Calculated properties

Compound & Symmetry & System & Functional & Remark & Result & measured \\
\hline
LaFe3Ge2 (lanthanum iron germanide) & P63/mmc & arsenic on the germanium site, 1 of 12 replaced & PBEsol & - & density of states within about 0.4 eV of the Fermi energy 0.822 states/eV per atom; spin polarization near EF -18.18 %; total magnetic moment per cell 26.15 Bohr magnetons; maximum spin magnetic moment on a single atom 2.494 Bohr magnetons & - \\
La3ZnIn2 & P4/mmm & (110) surface, 10.6 Å film & r2SCAN+SOC & - & density of states within about 0.2 eV of the Fermi energy 0.744 states/eV per atom & - \\
CuMn2As2O8 & P-1 & - & PBEsol+SOC & doubtful: the moment doesn't fit the electron count, so bands are partly filled on this k-mesh & maximum spin magnetic moment on a single atom 4.369 Bohr magnetons; largest single-atom μ_orb (magnitude) 0.074 Bohr magnetons & - \\
ilmenite-type lithium niobate & - & bismuth on the niobium site, 1 of 8 replaced & r2SCAN0 & - & calculated largest energy gap near the Fermi level 5.327 eV; calculated E_LUMO − E_HOMO 5.327 eV & undoped LiNbO3 (trigonal, R3c): band gap = 4.0 eV \\
Mg4Rh2SnGe & P-6m2 & (11-20) surface, 8.8 Å film & PBEsol & - & surface energy σ 1.13 J m-2 & - \\
Mg-Sn compound Mg5Sn2 & C2/c & neutral vacant magnesium site (11-fold site), 28-atom supercell, Mg-rich conditions & PBEsol & - & defect formation enthalpy ΔHf 0.40 eV & - \\
Zr-Ni-Ga compound Zr4NiGa & P4/mcc & - & HSE06 & - & average volume per atom 19.4 Å^3/atom & - \\
V-Cr-Pd compound VCrPd14 & P4/mmm & - & r2SCAN & - & density of states within about 0.4 eV of the Fermi energy 1.186 states/eV per atom; spin polarization near EF 29.12 %; maximum spin magnetic moment on a single atom 3.341 Bohr magnetons & - \\